Calculated properties

r2SCAN with HSE06 band edges gives NiSi2 on diamond(001) (remark: this method failed its lab check) an electron barrier of 4.75 eV and a hole barrier of 0.54 eV.